First-principles data

Within r²SCAN, a (100)-oriented surface of Hf<sub>2</sub>AlGe<sub>3</sub> in Amm2 (top layer a half-occupied layer of HfGe<sub>2</sub>, then HfAlGe) is found to have a mean in-plane tensile surface stress of 1.8 N/m.

Within r²SCAN, the (100) surface of TbPtAl in Pnma (ending in Tb over Al) is found to have a mean in-plane tensile surface stress of 1.5 N/m.

Within r²SCAN, a (001)-oriented surface of Ba<sub>5</sub>In<sub>5</sub>O<sub>12</sub> in P-1 (top layer a half-occupied layer of O, then BaInO) is found to have a mean in-plane tensile surface stress of -0.6 N/m.

Within r²SCAN, the (110) surface of Cu2MnAl Heusler alloy in Fm-3m (ending in Cu2MnAl over Cu2MnAl) is found to have a mean in-plane tensile surface stress of 1.8 N/m.

Within r²SCAN, a (20-1)-oriented surface of Hf<sub>2</sub>Ta<sub>2</sub>C<sub>3</sub> in C2/m (top layer Hf, then C) is found to have a mean in-plane tensile surface stress of -1.2 N/m.

Within r²SCAN, a (10-10)-oriented surface of D019 MoIr<sub>3</sub> (top layer 2 Ir, then MoIr) is found to have a mean in-plane tensile surface stress of 2.9 N/m.

Within r²SCAN, a (110)-oriented surface of TiW<sub>5</sub> in Cmmm (top layer a half-occupied layer of Ti, then W) is found to have a mean in-plane tensile surface stress of 2.9 N/m.

A (100)-oriented surface of TaMoN in P4/nmm (top layer a half-occupied layer of TaMoN, then TaMoN) was studied in r²SCAN, where its mean in-plane tensile surface stress equals 3.3 N/m.

A (130)-oriented surface of indium(III) telluride in Imm2 (top layer In, then Te) was studied in r²SCAN+rVV10, where its mean in-plane tensile surface stress equals -0.2 N/m.

A (110)-oriented surface of Cu<sub>2</sub>C<sub>3</sub>S<sub>3</sub> in P-1 (top layer a half-occupied layer of Cu, then S) was studied in r²SCAN, where its mean in-plane tensile surface stress equals 0.7 N/m.

Within r²SCAN, the (001) surface of HoMnSi in Pnma (ending in Ho over Si) is found to have a mean in-plane tensile surface stress of 0.6 N/m.

A (101)-oriented surface of Pt<sub>3</sub>Ga in I4/mcm (top layer Pt, then PtGa) was studied in r²SCAN, where its mean in-plane tensile surface stress equals 3.2 N/m.